Simulation summary

hexagonal GeSb₄Te₇ (No. 164), silicon incorporated on the antimony sublattice (Si(Sb)) (site 1 of 2), 1 out of 16 by mBEEF (remark: doubtful: it includes the strain energy of another functional's geometry) => substitution energy 1.11 eV
SrS₂ (010) (No. 15), 11.2 Å slab by optB88-vdW (remark: doubtful: it includes the strain energy of another functional's geometry) => surface energy 0.93 J/m²
Pd₃HfTe₇Se (No. 156), nickel incorporated on the palladium sublattice (Ni(Pd)) (site 3 of 3), 1 out of 9 by hybrid DFT (HSE06) => density of states within about 0.4 eV of the Fermi level 0.344 states/eV per atom
La₆NO₅ (010) (No. 12), 5.4 Å slab by DFT (r2SCAN) => surface energy 1.34 J/m²